| formula | case | method | remark | result |
|---|---|---|---|---|
| zincblende Zn₀.₆₇Mg₀.₃₃O with 4.17% Ga and 2.08% charge-compensating vacancies on the cation sublattice | zero pressure, one Zn₂₉Mg₁₆Ga₂O₄₈ SQS | PBEsol | not checked against measurements | cell parameter a 4.555 angstrom |
| rock salt Zn0.67Mg0.33O with Ca on 8.33% of the cation sites | stress-free, one quasi-random Zn28Mg16Ca4O48 cell | r²SCAN+rVV10 | not checked against measurements | cell parameter a 4.283 angstrom |
| rs-Zn₀.₆₇Mg₀.₃₃O doped with 8.33 cat.% Na and compensated by V_O on 4.17% of the O sites | zero pressure, one Zn₂₈Mg₁₆Na₄O₄₆ SQS | PBEsol | not checked against measurements | cell parameter a 4.275 angstrom |
| (Li, Al)-codoped ZnO in the rocksalt structure (8.33% and 8.33% of cation sites, respectively) | zero pressure, one Zn₄₀Li₄Al₄O₄₈ SQS | r²SCAN | not checked against measurements | cell parameter a 4.233 angstrom |
| (Zn, Sn) co-doped layered hexagonal AlN with 8.33% Zn and 8.33% Sn on the cation sites, layers held flat | zero pressure, one Al₄₀Zn₄Sn₄N₄₈ SQS | r²SCAN | not checked against measurements | cell parameter a 3.328 angstrom; unit-cell edge c 4.296 angstrom |
| rock salt AlN with As on 8.33% of the anion sites | stress-free, Al48N44As4 cell | r²SCAN | not checked against measurements | cell parameter a 4.220 angstrom |
| layered hexagonal (held flat) Zn0.67Mg0.33O with Hf on 4.17% of the cation sites and compensating vacancies on 4.17% of the cation sites | stress-free, one quasi-random Zn28Mg16Hf2O48 cell | r²SCAN | not checked against measurements | cell parameter a 3.456 angstrom; unit-cell edge c 4.384 angstrom |
| perovskite SrTiO₃/LaScO₃ (001) superlattice | alternating 1 and 1 cation layers, stress-free, SG Pc (No. 7), pseudocubic a ≤ b | PBEsol | not checked against measurements | lattice parameter along the a axis 3.974 angstrom; cell length b 3.974 angstrom; cell parameter along the c axis 3.959 angstrom; formula-unit volume 62.51 Å^3; average bond angle at anions shared by neighboring octahedra 156.8 degrees; maximum deviation from 90° of the angles between lattice vectors 0.2 degrees |